{"compound": "ZrNb2ReS8", "space_group": "P3m1", "system": "-1.6% biaxial strain in the (0001) plane", "method": "v2-sregTM", "remark": "doubtful", "spin polarisation near the Fermi level [%]": 2.22}
{"compound": "CoHf4P", "space_group": "No. 97", "method": "GGA-PBEsol", "theoretical bandgap energy [eV]": 0.00}
{"compound": "K2TlAsF6", "space_group": "R3", "method": "GGA-PBEsol", "electron effective mass m* [m₀]": 0.90}
{"compound": "Si2Sb2Te3Se3", "space_group": "P1", "method": "LDA", "theoretical bandgap energy [eV]": 0.42}
{"compound": "SnZn3Ba2", "space_group": "No. 25", "method": "N12", "formation enthalpy [eV per atom]": -0.20}
{"compound": "ScInAl2N4", "space_group": "P2/m", "system": "+2% biaxial strain in the (001) plane", "method": "GGA-PBEsol", "theoretical bandgap energy [eV]": 1.83}
{"compound": "TiHfSe2Te2", "space_group": "No. 10", "system": "+1% uniaxial strain along [010]", "method": "r²SCAN+D3(BJ)", "average volume per atom [A^3/atom]": 26.6}
{"compound": "Pt2ZrS2Se4", "space_group": "No. 8", "method": "PET-OMAD-S+D3(BJ) (machine-learned potential)", "bulk elastic modulus [GPa]": 54}
{"compound": "Ga2CuIr2CoTi2", "space_group": "No. 115", "method": "HSE", "formation enthalpy [eV per atom]": -0.76}
{"compound": "Rb2ZrF4Cl2", "space_group": "C2/m", "system": "on the lattice of Rb2TiF4Cl2", "method": "r²SCAN", "remark": "without LO-TO splitting", "ω_max(Γ) [1/cm]": 564}
{"compound": "Sn2GePb5", "space_group": "No. 6", "system": "+3% biaxial strain in the (001) plane", "method": "PBEsol+SOC", "theoretical bandgap energy [eV]": 0.00}
{"compound": "AlBN2", "space_group": "No. 156", "system": "-0.5% biaxial strain in the (0001) plane", "method": "GGA-PBEsol", "remark": "without LO-TO splitting", "ω_max(Γ) [1/cm]": 1021}
{"compound": "SnRuCoMn", "space_group": "No. 47", "method": "r²SCAN", "average volume per atom [A^3/atom]": 14.4}
{"compound": "indium niobate (InNbO4)", "space_group": "No. 12", "method": "PET-OMAD-S (machine-learned potential)", "bulk elastic modulus [GPa]": 155, "experiment": "InNbO4 (wolframite, P2/c): bulk modulus 179 GPa"}
{"compound": "tin dioxide (SnO2)", "space_group": "No. 4", "method": "HSE", "theoretical bandgap energy [eV]": 3.77, "experiment": "SnO2 (P42/mnm): band gap 3.5 eV (approximate)"}
{"compound": "B7N6Sb", "space_group": "No. 160", "method": "GGA-PBEsol", "remark": "without LO-TO splitting", "ω_max(Γ) [1/cm]": 1228}
{"compound": "rocksaline MoMgN2", "system": "+4.5% biaxial strain in the (10-10) plane", "method": "r²SCAN+D3(BJ)", "total (electronic + ionic) dielectric constant": 17.2}
{"compound": "VLi2KO4", "space_group": "No. 121", "method": "SevenNet-l3i5 (machine-learned potential)", "remark": "without LO-TO splitting", "ω_max(Γ) [1/cm]": 794}
{"compound": "CdSiN2", "space_group": "No. 122", "system": "at 20 GPa", "method": "LDA", "total (electronic + ionic) dielectric constant": 9.6}
{"compound": "NbRh2Pd", "space_group": "P4/mmm", "method": "HSE", "C13 [GPa]": 200.7, "C33 [GPa]": 395.9, "C44 [GPa]": 159.6, "Poisson's ratio from the Hill-averaged bulk and shear moduli": 0.290, "isotropic aggregate VP [km s⁻¹]": 6.123, "speed of sound (shear waves, polycrystal) [km s⁻¹]": 3.330}
{"compound": "chalcopyrite BeGeN2", "method": "r²SCAN", "C13 [GPa]": 140.4, "C33 [GPa]": 358.2, "C44 [GPa]": 204.6, "Poisson's ratio from the Hill-averaged bulk and shear moduli": 0.203, "isotropic aggregate VP [km s⁻¹]": 9.137, "speed of sound (shear waves, polycrystal) [km s⁻¹]": 5.576}
{"compound": "CdZnHgSe3", "space_group": "No. 9", "method": "PET-OMat-S (machine-learned potential)", "bulk elastic modulus [GPa]": 46}
{"compound": "InGa3AlSb5", "space_group": "R3m", "system": "-2% biaxial strain in the (0001) plane", "method": "GAM", "remark": "without LO-TO splitting", "ω_max(Γ) [1/cm]": 302}
{"compound": "Ag2CuAuSb2", "space_group": "P-4m2", "method": "HSE", "mean density of states in a window of roughly ±0.4 eV centred on EF [states/eV per atom]": 0.248, "highest Γ-point phonon frequency of the simulation cell [1/cm]": 152.3, "energy of mixing ΔE_mix (reference states: AgCuSb and AgAuSb, both in space group P4/nmm) [meV per atom]": -1.115}